[r2SCAN] La4Ru4Si3Ge in I4mm: cell length a = 6.036 Å, cell parameter along the c axis = 14.35 Å, calculated density = 7.096 g/cm^3, mean distance to the closest neighbouring atom = 2.652 Å, minimum first-shell coordination distance d_min of La = 3.078 Å, distance from lanthanum to the furthest atom in its first coordination sphere = 3.769 Å
[r2SCAN] FeGa2Te4 in P-42m, -3.6% uniaxial strain along [001] (remark: not the ground state; without LO-TO splitting): highest phonon wavenumber at q = 0 (without LO–TO splitting) = 226 1/cm
[MS0] Au2InGaTe4 in I-4, at 8 GPa: computed bandgap = 0.00 eV
[PBEsol] KSnH in Ama2, biaxially strained by -3% in the (001) plane, cell otherwise fixed: min. optical phonon freq. at Γ (imag. as negative) = 39.44 1/cm
[MACE-MPA-0 (machine-learned potential)] InTe in Fm-3m (remark: without LO-TO splitting): highest phonon wavenumber at q = 0 (without LO–TO splitting) = 67 1/cm
[PBEsol] Ru2NiGa3 in P4/mmm: cell length a = 2.990 Å, cell parameter along the c axis = 8.663 Å, calculated density = 10.07 g/cm^3, mean distance to the closest neighbouring atom = 2.550 Å, average distance from Ga to its 14 nearest neighbors = 2.730 Å
[vdW-DF2] Na3Ag3Sb2 in R-3m: Debye temperature from elastic wave velocities = 141.6 K
[PBEsol] Co4CuAgAl2 in Cmmm (remark: doubtful: it relaxed to a cell whose proportions differ from the given one's by over 8%): net magnetization = 0.52 μB/atom